Calculated properties

Na$_{4}$MgGe$_{2}$Se$_{6}$ in C2 / DD-RSH-CAM with spin-orbit coupling / computed excess of the smallest direct bandgap over the fundamental bandgap at the DD-RSH-CAM level: 0.10 eV
ordered AgBr$_{0.5}$Cl$_{0.5}$ in R-3m / DD-RSH-CAM with spin-orbit coupling / computed excess of the smallest direct bandgap over the fundamental bandgap at the DD-RSH-CAM level: 0.00 eV
CdZnSe2 in P-4m2 / DD-RSH-CAM with spin-orbit coupling / computed excess of the smallest direct bandgap over the fundamental bandgap at the DD-RSH-CAM level: 0.00 eV
rock-salt CaO in Fm-3m / DD-RSH-CAM / computed excess of the smallest direct bandgap over the fundamental bandgap at the DD-RSH-CAM level: 0.43 eV
clinopyroxene CaZnGe$_{2}$O$_{6}$ / DD-RSH-CAM with spin-orbit coupling / computed excess of the smallest direct bandgap over the fundamental bandgap at the DD-RSH-CAM level: 0.26 eV
elpasolite Cs$_{2}$AgBiCl$_{6}$ / DD-RSH-CAM with spin-orbit coupling / computed excess of the smallest direct bandgap over the fundamental bandgap at the DD-RSH-CAM level: 0.51 eV
ordered Cs$_{0.5}$Li$_{0.5}$Cl in P4/nmm / DD-RSH-CAM with spin-orbit coupling / computed excess of the smallest direct bandgap over the fundamental bandgap at the DD-RSH-CAM level: 0.18 eV
MgI$_{2}$ in P-3m1 / DD-RSH-CAM with spin-orbit coupling / computed excess of the smallest direct bandgap over the fundamental bandgap at the DD-RSH-CAM level: 0.00 eV
CsLaSe$_{2}$ in R-3m / DD-RSH-CAM with spin-orbit coupling / computed excess of the smallest direct bandgap over the fundamental bandgap at the DD-RSH-CAM level: 0.35 eV
SrHF in P4$_{2}$/mmc / DD-RSH-CAM with spin-orbit coupling / computed excess of the smallest direct bandgap over the fundamental bandgap at the DD-RSH-CAM level: 0.08 eV
Cs$_{3}$MgCl$_{5}$ in I4/mcm / DD-RSH-CAM with spin-orbit coupling / computed excess of the smallest direct bandgap over the fundamental bandgap at the DD-RSH-CAM level: 0.00 eV
CdBr in I4/mmm / DD-RSH-CAM with spin-orbit coupling / computed excess of the smallest direct bandgap over the fundamental bandgap at the DD-RSH-CAM level: 0.09 eV
MgBrCl in P-3m1 / DD-RSH-CAM with spin-orbit coupling / computed excess of the smallest direct bandgap over the fundamental bandgap at the DD-RSH-CAM level: 0.00 eV
Li$_{3}$AgCl$_{4}$ in P-43m / DD-RSH-CAM with spin-orbit coupling / computed excess of the smallest direct bandgap over the fundamental bandgap at the DD-RSH-CAM level: 0.00 eV
TlBiCl$_{6}$ in C2/m / DD-RSH-CAM with spin-orbit coupling / computed excess of the smallest direct bandgap over the fundamental bandgap at the DD-RSH-CAM level: 0.32 eV
Cs$_{3}$Pb$_{2}$F$_{11}$ in I4/mmm / DD-RSH-CAM with spin-orbit coupling / computed excess of the smallest direct bandgap over the fundamental bandgap at the DD-RSH-CAM level: 0.00 eV
Ba$_{2}$InSbTe$_{5}$ in Cmc2$_{1}$ / DD-RSH-CAM with spin-orbit coupling / computed excess of the smallest direct bandgap over the fundamental bandgap at the DD-RSH-CAM level: 0.25 eV
Li$_{2}$SiO$_{3}$ in C222$_{1}$ / DD-RSH-CAM / computed excess of the smallest direct bandgap over the fundamental bandgap at the DD-RSH-CAM level: 0.20 eV
Tl$_{2}$C$_{2}$O$_{5}$ in C2/c / DD-RSH-CAM with spin-orbit coupling / computed excess of the smallest direct bandgap over the fundamental bandgap at the DD-RSH-CAM level: 0.26 eV
B1 ZnS / DD-RSH-CAM with spin-orbit coupling / computed excess of the smallest direct bandgap over the fundamental bandgap at the DD-RSH-CAM level: 2.51 eV
ZnSiSb$_{2}$ in I-42d / DD-RSH-CAM with spin-orbit coupling / computed excess of the smallest direct bandgap over the fundamental bandgap at the DD-RSH-CAM level: 0.24 eV
BiICl$_{2}$ in P-1 / DD-RSH-CAM with spin-orbit coupling / computed excess of the smallest direct bandgap over the fundamental bandgap at the DD-RSH-CAM level: 0.08 eV
Ag$_{3}$AsS$_{4}$ in Pmn2$_{1}$ / DD-RSH-CAM with spin-orbit coupling / computed excess of the smallest direct bandgap over the fundamental bandgap at the DD-RSH-CAM level: 0.00 eV
Rb$_{2}$P$_{2}$S$_{6}$ in Immm / DD-RSH-CAM with spin-orbit coupling / computed excess of the smallest direct bandgap over the fundamental bandgap at the DD-RSH-CAM level: 0.02 eV
AgCdInS$_{3}$ in R3m / DD-RSH-CAM with spin-orbit coupling / computed excess of the smallest direct bandgap over the fundamental bandgap at the DD-RSH-CAM level: 0.02 eV
SrSbF$_{5}$ in Pbcm / DD-RSH-CAM with spin-orbit coupling / computed excess of the smallest direct bandgap over the fundamental bandgap at the DD-RSH-CAM level: 0.19 eV
ordered Mg$_{0.5}$Zn$_{0.5}$S in I-42d / DD-RSH-CAM with spin-orbit coupling / computed excess of the smallest direct bandgap over the fundamental bandgap at the DD-RSH-CAM level: 0.00 eV
ZrPtGe in F-43m / DD-RSH-CAM with spin-orbit coupling / computed excess of the smallest direct bandgap over the fundamental bandgap at the DD-RSH-CAM level: 0.85 eV
BiSCl in P-3m1 / DD-RSH-CAM with spin-orbit coupling / computed excess of the smallest direct bandgap over the fundamental bandgap at the DD-RSH-CAM level: 0.00 eV